According to DFT-r2SCAN, Fe0.74Si0.13B0.09Zr0.03Cu0.01 glass (remark: a learned potential made the glass; this method failed its lab check) has a vibrational thermal conductivity κ_vib (300 K) of 0.91 W/(m K).
According to DFT-r2SCAN, amorphous Ge33Te35Se32 (remark: a learned potential made the glass) has a static dielectric constant of 16.709.
At the r2SCAN+rVV10 level, In0.47Hf0.27Sn0.19W0.07O1.84 glass (remark: a learned potential made the glass) shows a harmonic specific heat at 100 K of 0.145 kJ/(kg K), a harmonic specific heat at 150 K of 0.211 kJ/(kg K), a harmonic specific heat at 200 K of 0.261 kJ/(kg K), a harmonic specific heat at 250 K of 0.299 kJ/(kg K), a harmonic specific heat at 300 K of 0.326 kJ/(kg K) and a harmonic specific heat at 400 K of 0.361 kJ/(kg K).
According to r2SCAN with HSE06's shift, Y0.39Si0.33Al0.28O1.66 glass (remark: a learned potential made the glass) has a theoretical optical gap E_opt from Tauc extrapolation of 6.074 eV and a refractive index (633 nm) of 1.750.
At the r2SCAN+rVV10 level, amorphous Al80Mg14Ta6 oxide (remark: a learned potential made the glass) shows a harmonic specific heat at 100 K of 0.207 kJ/(kg K), a harmonic specific heat at 150 K of 0.359 kJ/(kg K), a harmonic specific heat at 200 K of 0.493 kJ/(kg K), a harmonic specific heat at 250 K of 0.603 kJ/(kg K), a harmonic specific heat at 300 K of 0.689 kJ/(kg K) and a harmonic specific heat at 400 K of 0.807 kJ/(kg K).
At the r2SCAN+rVV10 level, Si0.66Ba0.34O1.66 glass (remark: a learned potential made the glass; this method failed its lab check; its conductivities tend to be low) shows an Allen-Feldman thermal conductivity at 300 K of 0.538 W/(m K) and a thermal diffusivity D at T = 300 K of 0.304 mm²/s.
At the DFT-HSE06 level, an O-site vacancy (V_O) in O-Al glass (40 at.% Al, balance O) (avg. over sites) (remark: this method failed its lab check; a learned potential made the glass) shows a (+2/0) transition level above the valence band of 3.93 eV, a (+2/0) transition level below the conduction band of 1.54 eV, a (0/−2) transition level above the valence band of 5.37 eV and a (0/−2) transition level below the conduction band of 0.09 eV.
At the r2SCAN+rVV10 level, hafnium lanthanum oxynitride glass (La/(Hf+La) = 0.41, N/(N+O) = 0.29) (remark: a learned potential made the glass; this method failed its lab check; its conductivities tend to be low) shows an AF thermal conductivity at 600 K of 0.825 W/(m K).